Crystal & Space group & Case & Theory & Substitution energy [eV] \\
\hline
dihafnium sulfide (Hf2S) & P63/mmc & Y dopant on a Hf site (Y_Hf), substituted fraction x = 1/16 & PET-OMat-S (machine-learned potential) & 0.21 \\
zinc-blende SiGe & - & Re dopant on a Si site (Re_Si), substituted fraction x = 1/27 & MACE-MPA-0 (machine-learned potential) & 3.39 \\